DFT results

## amorphous SiO$_2$ surface with an OH density of 4.1 nm⁻², reaction [C4H9O3P]H* + Hf(NMe2)4 → [C4H9O3P]Hf(NMe2)3* + HNMe2 (Hf(NMe2)4 = tetrakis(dimethylamido)hafnium) at a full inhibitor layer of butylphosphonic acid (bound by BuPO3H2 + OH* → PC4H10O3* + H2O; 3.4 per nm²), 1.45 nm² cell, gas at 10 Pa
transition-state theory on HSE06-D3(BJ)//r²SCAN+rVV10 results
remark: not checked against measurements; from a constrained structure, not a true saddle; one patch of a glass that a learned potential made; the slab has a lower form; the top may be a constrained point on the way into the layer; with estimated vibrations
Arrhenius activation energy of the reaction from the adsorbed state (250 °C): 0.36 eV
log10 of the rate constant of the reaction from the adsorbed state in s⁻¹ (250 °C): 6.8
log10 of the reaction probability per collision (250 °C): -6.5

## a-Si$_3$N$_4$ with an areal density of 4.3 per nm² for NH$_2$ and 4.3 per nm² for NH, reaction N-H* + SiMe2(nBu)(NMe2) → N-SiMe2(nBu)* + HNMe2 (SiMe2(nBu)(NMe2) = butyl(dimethylamino)dimethylsilane), 2.33 nm² cell, gas at 10 Pa
transition-state theory on HSE06-D3(BJ)//r²SCAN+rVV10 results
remark: r2SCAN+rVV10 missed its lab check on sticking probabilities; its edge-sharing tetrahedra may be unusually reactive; one patch of a glass that a learned potential made; the slab has a lower form
Arrhenius activation energy of the reaction from the adsorbed state (250 °C): 1.35 eV
log10 of the rate constant of the reaction from the adsorbed state in s⁻¹ (250 °C): -1.7
log10 of the reverse rate constant in s⁻¹ (250 °C): -4.5
log10 of the reaction probability per collision (250 °C): -13.1